Simulation summary

crystal, symmetry, system, theory, remark, average electron effective mass [m₀]
Cd2Zn2Se3Te, Pmm2, -, GGA-PBE, -, 0.06
InGa2N3, P63/mcm, -, DFT-LDA, -, 0.15
SnMgO2, P21/m, -, PW91, -, 0.65
NbNaS₂, P6₃/mmc, +3% biaxial strain in the (10-10) plane, GGA-PBEsol, -, 0.54
InGa7P5As3, Cm, -1% uniaxial strain along [010], GGA-PBE, -, 0.06
La₂I₃Br₃, P-6, -1% biaxial strain in the (11-20) plane, GGA-PBEsol, -, 1.61
ZrHfCl₈, P2, +2% biaxial strain in the (100) plane, DFT-LDA, -, 3.21
SnGeSe₂, Pmc2₁, -, GGA-PBE, doubtful, 0.25
Ga₃GdO₆, Cm, -, GGA-PBEsol, -, 0.27
WMoS₂Se₂, P-6m2, +1.5% biaxial strain in the (0001) plane, PBE+D3(BJ), -, 0.42
GeBi2Te4, R-3m, at 4.5 GPa, r²SCAN, -, 0.05
ZnMgSe₂, R3m, -, RPBE, -, 0.13
LaYAl2O6, R32, +2% biaxial strain in the (0001) plane, GGA-PBEsol, -, 1.49
Al₂GaInN₄, P3m1, -1% biaxial strain in the (0001) plane, GGA-PBE, -, 0.20
Pb₂Sn₂SeTe₃, Pm, -, DFT-LDA, -, 0.18
Al4Se3S, P3m1, "+2.4% biaxial strain in the (0001) plane, other dimensions held", PBE+D3(BJ), -, 0.47
ZrHf₃O₈, P-42m, -0.5% biaxial strain in the (001) plane, PW91, -, 0.91
Hf₅S₆Se₄, Cm, -1% biaxial strain in the (001) plane, rev-vdW-DF2, doubtful, 0.48
AlCoNa₂O₄, C2/m, -, GGA-PBE, doubtful, 1.70
Zn₃Cd₃S₅Se, Cm, -, optB88-vdW, -, 0.14
TiGeO₄, F-43m, -, LAK, doubtful, 4.00
TiHfPb₂O₆, I4/m, -, GGA-PBEsol, doubtful, 0.84
YLaLi₆As₄, P2/m, -, GGA-PBE, doubtful, 0.27
MoWS₃Se, P3m1, +2% biaxial strain in the (0001) plane, r2SCAN+D3(BJ)-ATM, -, 0.40
Ti₂SrBaO₆, P4/mmm, +2.4% uniaxial strain along [100], r²SCAN, -, 0.63
BaSrHf2O6, P4/mmm, on the lattice of BaSrTi2O6, GGA-PBE, -, 0.41
Ti₂ZrGeO₈, Cm, -, GGA-PBE, doubtful, 0.99
LiNa₅S₆, Amm2, -0.75% biaxial strain in the (001) plane, DFT-LDA, -, 0.35
SnSi₃O₈, P3, -, r²SCAN, -, 0.72
sulvanite VCu₃S₄, -, -, GGA-PBEsol, -, 1.66
TaAlO₄, Cmc2₁, -, r²SCAN, doubtful, 2.09
CaCO₃, Pnma, +2.4% biaxial strain in the (001) plane, PBE+D3, -, 1.37